{"formula": "Al2NiSc", "sg": "No. 63", "case": "single-crystalline, (010) top surface, in-plane current with I ⟂ [100], specularity parameter p = 0 at all surfaces", "xc": "r2SCAN + a Boltzmann size-effect model", "remark": "not checked against measurements; its bulk resistivity comes from a calculation that missed its lab check", "ρ(295 K) of a square wire, w = h = 5 nm [micro-ohm cm]": 69.1, "ρ(295 K) of a square wire, w = h = 10 nm [micro-ohm cm]": 47.6, "ρ(295 K) of a square wire, w = h = 20 nm [micro-ohm cm]": 36.1}
{"formula": "silicon", "case": "complex formed by fluorine in an interstitial position and a substitutional gold atom, charge -1, spin 1/2, about Cs symmetry, nucleus: Si with 4 Si at 2.36 Å, 3.8 Å from the atom with the most spin, mean of 2 alike", "xc": "HSE06", "remark": "sensitive to the k-mesh; rough, as it's sensitive to the k-mesh; the isotropic part lacks core polarization", "²⁹Si a_iso [MHz]": -18.9, "²⁹Si anisotropic hyperfine parameter b (with A∥ = a + 2b) [MHz]": -2.38}